Simulation summary

We ran AMSET without the carriers' screening of phonons (r2SCAN's bands fitted to HSE06's, without spin-orbit coupling) on Mg2Ge2As3P [C2] (temperature: 600, bands: hse06, carriers: holes, doping: 19) and found that its μp at 600 K from AMSET is 65 cm²/Vs, its hole drift mobility along the second-best axis at T = 600 K from AMSET is 56 cm²/Vs, its relative contribution of polar optical phonons to hole scattering in the pure crystal at 600 K is 90 %, its 1/τ_POP (holes, pure crystal, 600 K) is 48.2 per ps, its hole mobility at p = 10¹⁹ cm⁻³ and 600 K (AMSET) is 41 cm²/Vs and its AMSET electrical conductivity at 600 K for a hole concentration of 10¹⁹ cm⁻³ is 65 S/cm. When SnAl4Sb2Se [I-42m, #121] is calculated with AMSET without the carriers' screening of phonons (r2SCAN's bands fitted to HSE06's, with spin-orbit coupling), the μp at 600 K from AMSET is 43 cm²/Vs, the peak thermoelectric power factor (PF) for holes calculated with AMSET at 600 K is 35.9 μW/(cm K²), the thermoelectric power from AMSET for 10¹⁹ holes/cm³ at 600 K is 435 μV/K, the peak p-type ZT at 600 K with an assumed lattice thermal conductivity is 0.97, the hole drift mobility along the second-best axis at T = 600 K from AMSET is 40 cm²/Vs and the 1/τ_POP (holes, pure crystal, 600 K) is 47.0 per ps. We ran AMSET without the carriers' screening of phonons (r2SCAN's bands fitted to HSE06's, with spin-orbit coupling) on Ge2SiS6 [C2/c] and found that its μp at 600 K from AMSET is 4 cm²/Vs, its peak thermoelectric power factor (PF) for holes calculated with AMSET at 600 K is 2.8 μW/(cm K²), its thermoelectric power from AMSET for 10¹⁹ holes/cm³ at 600 K is 438 μV/K, its peak p-type ZT at 600 K with an assumed lattice thermal conductivity is 0.16, its hole drift mobility along the second-best axis at T = 600 K from AMSET is 4 cm²/Vs and its 1/τ_POP (holes, pure crystal, 600 K) is 277.3 per ps. We ran AMSET without the carriers' screening of phonons (r2SCAN's bands fitted to HSE06's, with spin-orbit coupling) on Sr4Bi2O [I4mm] and found that its μp at 600 K from AMSET is 22 cm²/Vs, its peak thermoelectric power factor (PF) for holes calculated with AMSET at 600 K is 5.4 μW/(cm K²), its thermoelectric power from AMSET for 10¹⁹ holes/cm³ at 600 K is 293 μV/K, its peak p-type ZT at 600 K with an assumed lattice thermal conductivity is 0.25, its hole drift mobility along the second-best axis at T = 600 K from AMSET is 30 cm²/Vs and its 1/τ_POP (holes, pure crystal, 600 K) is 227.4 per ps. We ran AMSET without the carriers' screening of phonons (r2SCAN's bands fitted to HSE06's, with spin-orbit coupling) on Cd3Te2S [P3m1] and found that its μp at 600 K from AMSET is 31 cm²/Vs, its peak thermoelectric power factor (PF) for holes calculated with AMSET at 600 K is 4.6 μW/(cm K²), its thermoelectric power from AMSET for 10¹⁹ holes/cm³ at 600 K is 290 μV/K, its peak p-type ZT at 600 K with an assumed lattice thermal conductivity is 0.24, its hole drift mobility along the second-best axis at T = 600 K from AMSET is 46 cm²/Vs and its 1/τ_POP (holes, pure crystal, 600 K) is 128.5 per ps. When PbGe3Se4 [Pm, #6] is calculated with AMSET without the carriers' screening of phonons (r2SCAN's bands fitted to HSE06's, with spin-orbit coupling), the μp at 600 K from AMSET is 10 cm²/Vs, the peak thermoelectric power factor (PF) for holes calculated with AMSET at 600 K is 7.0 μW/(cm K²), the thermoelectric power from AMSET for 10¹⁹ holes/cm³ at 600 K is 395 μV/K, the peak p-type ZT at 600 K with an assumed lattice thermal conductivity is 0.33, the hole drift mobility along the second-best axis at T = 600 K from AMSET is 12 cm²/Vs and the 1/τ_POP (holes, pure crystal, 600 K) is 192.4 per ps. When chalcopyrite magnesium silicon arsenide [I-42d, #122] is calculated with AMSET without the carriers' screening of phonons (r2SCAN's bands fitted to HSE06's, with spin-orbit coupling), the μp at 600 K from AMSET is 63 cm²/Vs, the peak thermoelectric power factor (PF) for holes calculated with AMSET at 600 K is 18.9 μW/(cm K²), the thermoelectric power from AMSET for 10¹⁹ holes/cm³ at 600 K is 334 μV/K, the peak p-type ZT at 600 K with an assumed lattice thermal conductivity is 0.55, the hole drift mobility along the second-best axis at T = 600 K from AMSET is 51 cm²/Vs and the 1/τ_POP (holes, pure crystal, 600 K) is 48.4 per ps. When ZB indium phosphide is calculated with AMSET without the carriers' screening of phonons (r2SCAN's bands fitted to HSE06's, with spin-orbit coupling), the μp at 600 K from AMSET is 51 cm²/Vs, the peak thermoelectric power factor (PF) for holes calculated with AMSET at 600 K is 40.0 μW/(cm K²), the thermoelectric power from AMSET for 10¹⁹ holes/cm³ at 600 K is 421 μV/K, the peak p-type ZT at 600 K with an assumed lattice thermal conductivity is 1.05, the hole drift mobility along the second-best axis at T = 600 K from AMSET is 51 cm²/Vs and the 1/τ_POP (holes, pure crystal, 600 K) is 57.5 per ps. When BaPo [Fm-3m] is calculated with AMSET without the carriers' screening of phonons (r2SCAN's bands fitted to HSE06's, with spin-orbit coupling), the μp at 600 K from AMSET is 15 cm²/Vs, the peak thermoelectric power factor (PF) for holes calculated with AMSET at 600 K is 4.9 μW/(cm K²), the thermoelectric power from AMSET for 10¹⁹ holes/cm³ at 600 K is 329 μV/K, the peak p-type ZT at 600 K with an assumed lattice thermal conductivity is 0.24, the hole drift mobility along the second-best axis at T = 600 K from AMSET is 15 cm²/Vs and the 1/τ_POP (holes, pure crystal, 600 K) is 272.3 per ps. When Pb3BaTe4 [R-3m, #166] (temperature: 600, bands: hse06, carriers: holes, doping: 19) is calculated with AMSET without the carriers' screening of phonons (r2SCAN's bands fitted to HSE06's, with spin-orbit coupling), the μp at 600 K from AMSET is 10 cm²/Vs, the hole drift mobility along the second-best axis at T = 600 K from AMSET is 13 cm²/Vs, the relative contribution of polar optical phonons to hole scattering in the pure crystal at 600 K is 97 %, the 1/τ_POP (holes, pure crystal, 600 K) is 285.6 per ps, the hole mobility at p = 10¹⁹ cm⁻³ and 600 K (AMSET) is 10 cm²/Vs and the AMSET electrical conductivity at 600 K for a hole concentration of 10¹⁹ cm⁻³ is 16 S/cm. We ran AMSET without the carriers' screening of phonons (r2SCAN's bands fitted to HSE06's, with spin-orbit coupling) on ScCuSrTe3 [Cmcm, #63] and found that its μp at 600 K from AMSET is 30 cm²/Vs, its peak thermoelectric power factor (PF) for holes calculated with AMSET at 600 K is 8.0 μW/(cm K²), its thermoelectric power from AMSET for 10¹⁹ holes/cm³ at 600 K is 271 μV/K, its peak p-type ZT at 600 K with an assumed lattice thermal conductivity is 0.25, its hole drift mobility along the second-best axis at T = 600 K from AMSET is 33 cm²/Vs and its 1/τ_POP (holes, pure crystal, 600 K) is 149.8 per ps. When AgGaTe2 (silver gallium telluride) [I-42d, #122] is calculated with AMSET without the carriers' screening of phonons (r2SCAN's bands fitted to HSE06's, with spin-orbit coupling), the μp at 600 K from AMSET is 59 cm²/Vs, the peak thermoelectric power factor (PF) for holes calculated with AMSET at 600 K is 18.5 μW/(cm K²), the thermoelectric power from AMSET for 10¹⁹ holes/cm³ at 600 K is 337 μV/K, the peak p-type ZT at 600 K with an assumed lattice thermal conductivity is 0.63, the hole drift mobility along the second-best axis at T = 600 K from AMSET is 54 cm²/Vs and the 1/τ_POP (holes, pure crystal, 600 K) is 57.2 per ps. When LaCsTe2 [R-3m, #166] is calculated with AMSET without the carriers' screening of phonons (r2SCAN's bands fitted to HSE06's, with spin-orbit coupling), the μp at 600 K from AMSET is 6 cm²/Vs, the peak thermoelectric power factor (PF) for holes calculated with AMSET at 600 K is 2.2 μW/(cm K²), the thermoelectric power from AMSET for 10¹⁹ holes/cm³ at 600 K is 340 μV/K, the peak p-type ZT at 600 K with an assumed lattice thermal conductivity is 0.12, the hole drift mobility along the second-best axis at T = 600 K from AMSET is 9 cm²/Vs and the 1/τ_POP (holes, pure crystal, 600 K) is 374.9 per ps. When CaCd2Se3 [Imm2] is calculated with AMSET without the carriers' screening of phonons (r2SCAN's bands fitted to HSE06's, with spin-orbit coupling), the μp at 600 K from AMSET is 3 cm²/Vs, the peak thermoelectric power factor (PF) for holes calculated with AMSET at 600 K is 5.3 μW/(cm K²), the thermoelectric power from AMSET for 10¹⁹ holes/cm³ at 600 K is 497 μV/K, the peak p-type ZT at 600 K with an assumed lattice thermal conductivity is 0.27, the hole drift mobility along the second-best axis at T = 600 K from AMSET is 2 cm²/Vs and the 1/τ_POP (holes, pure crystal, 600 K) is 343.3 per ps. We ran AMSET without the carriers' screening of phonons (r2SCAN's bands fitted to HSE06's, with spin-orbit coupling) on Sn2CdBeP4 [I-4, #82] and found that its μp at 600 K from AMSET is 89 cm²/Vs, its peak thermoelectric power factor (PF) for holes calculated with AMSET at 600 K is 36.6 μW/(cm K²), its thermoelectric power from AMSET for 10¹⁹ holes/cm³ at 600 K is 382 μV/K, its peak p-type ZT at 600 K with an assumed lattice thermal conductivity is 0.99, its hole drift mobility along the second-best axis at T = 600 K from AMSET is 94 cm²/Vs and its 1/τ_POP (holes, pure crystal, 600 K) is 39.0 per ps. We ran AMSET without the carriers' screening of phonons (r2SCAN's bands fitted to HSE06's, with spin-orbit coupling) on WNa6P4 [P6_3mc, #186] and found that its μp at 600 K from AMSET is 1 cm²/Vs, its peak thermoelectric power factor (PF) for holes calculated with AMSET at 600 K is 4.8 μW/(cm K²), its thermoelectric power from AMSET for 10¹⁹ holes/cm³ at 600 K is 568 μV/K, its peak p-type ZT at 600 K with an assumed lattice thermal conductivity is 0.25, its hole drift mobility along the second-best axis at T = 600 K from AMSET is 1 cm²/Vs and its 1/τ_POP (holes, pure crystal, 600 K) is 356.8 per ps. We ran AMSET without the carriers' screening of phonons (r2SCAN's bands fitted to HSE06's, with spin-orbit coupling) on Pb2P2Se6 (lead hexaselenohypodiphosphate) [P2_1/c, #14] and found that its μp at 600 K from AMSET is 1 cm²/Vs, its peak thermoelectric power factor (PF) for holes calculated with AMSET at 600 K is 3.3 μW/(cm K²), its thermoelectric power from AMSET for 10¹⁹ holes/cm³ at 600 K is 537 μV/K, its peak p-type ZT at 600 K with an assumed lattice thermal conductivity is 0.19, its hole drift mobility along the second-best axis at T = 600 K from AMSET is 1 cm²/Vs and its 1/τ_POP (holes, pure crystal, 600 K) is 638.7 per ps. We ran AMSET without the carriers' screening of phonons (r2SCAN's bands fitted to HSE06's, with spin-orbit coupling) on Na3BP2 [P2_1/c, #14] and found that its μp at 600 K from AMSET is 2 cm²/Vs, its peak thermoelectric power factor (PF) for holes calculated with AMSET at 600 K is 1.8 μW/(cm K²), its thermoelectric power from AMSET for 10¹⁹ holes/cm³ at 600 K is 431 μV/K, its peak p-type ZT at 600 K with an assumed lattice thermal conductivity is 0.10, its hole drift mobility along the second-best axis at T = 600 K from AMSET is 2 cm²/Vs and its 1/τ_POP (holes, pure crystal, 600 K) is 619.5 per ps. We ran AMSET without the carriers' screening of phonons (r2SCAN's bands fitted to HSE06's, with spin-orbit coupling) on Cd2SiS4 [I-42m] and found that its μp at 600 K from AMSET is 4 cm²/Vs, its peak thermoelectric power factor (PF) for holes calculated with AMSET at 600 K is 3.1 μW/(cm K²), its thermoelectric power from AMSET for 10¹⁹ holes/cm³ at 600 K is 427 μV/K, its peak p-type ZT at 600 K with an assumed lattice thermal conductivity is 0.17, its hole drift mobility along the second-best axis at T = 600 K from AMSET is 3 cm²/Vs and its 1/τ_POP (holes, pure crystal, 600 K) is 388.5 per ps. We ran AMSET without the carriers' screening of phonons (r2SCAN's bands fitted to HSE06's, with spin-orbit coupling) on tetragonal silver gallium sulfide and found that its μp at 600 K from AMSET is 7 cm²/Vs, its peak thermoelectric power factor (PF) for holes calculated with AMSET at 600 K is 10.2 μW/(cm K²), its thermoelectric power from AMSET for 10¹⁹ holes/cm³ at 600 K is 472 μV/K, its peak p-type ZT at 600 K with an assumed lattice thermal conductivity is 0.42, its hole drift mobility along the second-best axis at T = 600 K from AMSET is 6 cm²/Vs and its 1/τ_POP (holes, pure crystal, 600 K) is 187.2 per ps. When uklonskovite (NaMg(SO4)F·2H2O) is calculated with AMSET without the carriers' screening of phonons (r2SCAN's bands fitted to HSE06's, with spin-orbit coupling), the μp at 600 K from AMSET is 0.0 cm²/Vs, the peak thermoelectric power factor (PF) for holes calculated with AMSET at 600 K is 0.2 μW/(cm K²), the thermoelectric power from AMSET for 10¹⁹ holes/cm³ at 600 K is 582 μV/K, the peak p-type ZT at 600 K with an assumed lattice thermal conductivity is 0.01, the hole drift mobility along the second-best axis at T = 600 K from AMSET is 0.0 cm²/Vs and the 1/τ_POP (holes, pure crystal, 600 K) is 1578.8 per ps. When ternary skutterudite Rh2Ge3Se3 [R-3, #148] is calculated with AMSET without the carriers' screening of phonons (r2SCAN's bands fitted to HSE06's, with spin-orbit coupling), the μp at 600 K from AMSET is 172 cm²/Vs, the peak thermoelectric power factor (PF) for holes calculated with AMSET at 600 K is 11.8 μW/(cm K²), the thermoelectric power from AMSET for 10¹⁹ holes/cm³ at 600 K is 214 μV/K, the peak p-type ZT at 600 K with an assumed lattice thermal conductivity is 0.48, the hole drift mobility along the second-best axis at T = 600 K from AMSET is 164 cm²/Vs and the 1/τ_POP (holes, pure crystal, 600 K) is 36.8 per ps. When stannite ZnCu2SiTe4 is calculated with AMSET without the carriers' screening of phonons (r2SCAN's bands fitted to HSE06's, with spin-orbit coupling), the μp at 600 K from AMSET is 131 cm²/Vs, the peak thermoelectric power factor (PF) for holes calculated with AMSET at 600 K is 31.0 μW/(cm K²), the thermoelectric power from AMSET for 10¹⁹ holes/cm³ at 600 K is 344 μV/K, the peak p-type ZT at 600 K with an assumed lattice thermal conductivity is 1.06, the hole drift mobility along the second-best axis at T = 600 K from AMSET is 130 cm²/Vs and the 1/τ_POP (holes, pure crystal, 600 K) is 27.1 per ps. When Sr4BiNTe [P4/nmm] (temperature: 600, bands: hse06, carriers: holes, doping: 19) is calculated with AMSET without the carriers' screening of phonons (r2SCAN's bands fitted to HSE06's, with spin-orbit coupling), the μp at 600 K from AMSET is 8 cm²/Vs, the hole drift mobility along the second-best axis at T = 600 K from AMSET is 11 cm²/Vs, the relative contribution of polar optical phonons to hole scattering in the pure crystal at 600 K is 99 %, the 1/τ_POP (holes, pure crystal, 600 K) is 288.3 per ps, the hole mobility at p = 10¹⁹ cm⁻³ and 600 K (AMSET) is 7 cm²/Vs and the AMSET electrical conductivity at 600 K for a hole concentration of 10¹⁹ cm⁻³ is 11 S/cm. When Ba3IrC3N3 [P6_3/m, #176] (temperature: 600, carriers: holes, doping: 19) is calculated with AMSET, without screening, in r2SCAN with spin-orbit coupling, the μp at 600 K from AMSET is 1 cm²/Vs, the thermoelectric power from AMSET for 10¹⁹ holes/cm³ at 600 K is 541 μV/K and the peak thermoelectric power factor (PF) for holes calculated with AMSET at 600 K is 4.1 μW/(cm K²). When Sn2MgO3 [Pnma, #62] is calculated with AMSET without the carriers' screening of phonons (r2SCAN's bands fitted to HSE06's, with spin-orbit coupling), the μp at 600 K from AMSET is 12 cm²/Vs, the peak thermoelectric power factor (PF) for holes calculated with AMSET at 600 K is 4.0 μW/(cm K²), the thermoelectric power from AMSET for 10¹⁹ holes/cm³ at 600 K is 347 μV/K, the peak p-type ZT at 600 K with an assumed lattice thermal conductivity is 0.21, the hole drift mobility along the second-best axis at T = 600 K from AMSET is 9 cm²/Vs and the 1/τ_POP (holes, pure crystal, 600 K) is 226.1 per ps. We ran AMSET without the carriers' screening of phonons (r2SCAN's bands fitted to HSE06's, with spin-orbit coupling) on RhTaO4 [I41md] and found that its μp at 600 K from AMSET is 3 cm²/Vs, its peak thermoelectric power factor (PF) for holes calculated with AMSET at 600 K is 3.9 μW/(cm K²), its thermoelectric power from AMSET for 10¹⁹ holes/cm³ at 600 K is 465 μV/K, its peak p-type ZT at 600 K with an assumed lattice thermal conductivity is 0.21, its hole drift mobility along the second-best axis at T = 600 K from AMSET is 3 cm²/Vs and its 1/τ_POP (holes, pure crystal, 600 K) is 320.0 per ps. We ran AMSET without the carriers' screening of phonons (r2SCAN's bands fitted to HSE06's, with spin-orbit coupling) on HgBeTe2 [I-42d] and found that its μp at 600 K from AMSET is 25 cm²/Vs, its peak thermoelectric power factor (PF) for holes calculated with AMSET at 600 K is 11.4 μW/(cm K²), its thermoelectric power from AMSET for 10¹⁹ holes/cm³ at 600 K is 358 μV/K, its peak p-type ZT at 600 K with an assumed lattice thermal conductivity is 0.46, its hole drift mobility along the second-best axis at T = 600 K from AMSET is 25 cm²/Vs and its 1/τ_POP (holes, pure crystal, 600 K) is 139.9 per ps. We ran AMSET without the carriers' screening of phonons (r2SCAN's bands fitted to HSE06's, with spin-orbit coupling) on chalcopyrite cadmium germanium phosphide and found that its μp at 600 K from AMSET is 88 cm²/Vs, its peak thermoelectric power factor (PF) for holes calculated with AMSET at 600 K is 31.9 μW/(cm K²), its thermoelectric power from AMSET for 10¹⁹ holes/cm³ at 600 K is 352 μV/K, its peak p-type ZT at 600 K with an assumed lattice thermal conductivity is 0.80, its hole drift mobility along the second-best axis at T = 600 K from AMSET is 77 cm²/Vs and its 1/τ_POP (holes, pure crystal, 600 K) is 39.7 per ps. We ran AMSET without the carriers' screening of phonons (r2SCAN's bands fitted to HSE06's, with spin-orbit coupling) on monoclinic BiSrO3 and found that its μp at 600 K from AMSET is 6 cm²/Vs, its peak thermoelectric power factor (PF) for holes calculated with AMSET at 600 K is 9.5 μW/(cm K²), its thermoelectric power from AMSET for 10¹⁹ holes/cm³ at 600 K is 473 μV/K, its peak p-type ZT at 600 K with an assumed lattice thermal conductivity is 0.42, its hole drift mobility along the second-best axis at T = 600 K from AMSET is 7 cm²/Vs and its 1/τ_POP (holes, pure crystal, 600 K) is 352.9 per ps. When ordered Ga0.5Al0.5N [Pna2_1, #33] (temperature: 600, bands: hse06, carriers: holes, doping: 19) is calculated with AMSET without the carriers' screening of phonons (r2SCAN's bands fitted to HSE06's, with spin-orbit coupling), the μp at 600 K from AMSET is 7 cm²/Vs, the hole drift mobility along the second-best axis at T = 600 K from AMSET is 5 cm²/Vs, the relative contribution of polar optical phonons to hole scattering in the pure crystal at 600 K is 89 %, the 1/τ_POP (holes, pure crystal, 600 K) is 133.9 per ps, the hole mobility at p = 10¹⁹ cm⁻³ and 600 K (AMSET) is 5 cm²/Vs and the AMSET electrical conductivity at 600 K for a hole concentration of 10¹⁹ cm⁻³ is 9 S/cm. When Ag2HgSiTe4 [I-4] (temperature: 600, bands: hse06, carriers: holes, doping: 19) is calculated with AMSET without the carriers' screening of phonons (r2SCAN's bands fitted to HSE06's, with spin-orbit coupling), the μp at 600 K from AMSET is 27 cm²/Vs, the hole drift mobility along the second-best axis at T = 600 K from AMSET is 25 cm²/Vs, the relative contribution of polar optical phonons to hole scattering in the pure crystal at 600 K is 92 %, the 1/τ_POP (holes, pure crystal, 600 K) is 103.9 per ps, the hole mobility at p = 10¹⁹ cm⁻³ and 600 K (AMSET) is 24 cm²/Vs and the AMSET electrical conductivity at 600 K for a hole concentration of 10¹⁹ cm⁻³ is 39 S/cm.